DFT results

Crystal; System; Method; Remark; Result
an isolated pair of neutral B and I atoms; lowest electronic state found; scalar-relativistic r2SCAN; -; "relative energy E_rel of the second-lowest vs. the lowest electronic configuration found at 1 Å 0.22 eV; relative energy E_rel of the second-lowest vs. the lowest electronic configuration found at 1.1 Å 0.29 eV; relative energy E_rel of the second-lowest vs. the lowest electronic configuration found at 1.2 Å 0.60 eV; relative energy E_rel of the second-lowest vs. the lowest electronic configuration found at 1.3 Å 0.76 eV; relative energy E_rel of the second-lowest vs. the lowest electronic configuration found at 1.4 Å 0.84 eV; relative energy E_rel of the second-lowest vs. the lowest electronic configuration found at 1.5 Å 0.89 eV"
amorphous InGaZnO4 with a surface OH density of 6.9 nm⁻²; "surface O atom (bonded to Ga and In, and to Al of the adsorbate; 1.2 Å below the adsorbate-free surface's top heavy atom) beside the adsorbed product of the step O-AlMe2* + H2O → O-AlMe(OH)* + CH4 (earlier: AlMe3 monomer binds at O-H and loses Me as CH4), coverage 0.86 per nm²"; HSE06 ΔSCF on r2SCAN+rVV10 geometries; "its lab check passed, but had no case like this; one small patch, and a learned potential made the glass; the surface is metastable, as it has a lower form; the product may have lower forms"; "EB(O 1s) (adsorbate-free surface E_vac = 0, calibrated to one experimental line) 535.39 eV; O 1s CLS relative to the substrate component 0.85 eV"